Calculated properties

Ca2BeN2 (Ibam)
functional: HSEsol
V/N: 11.9 A^3/atom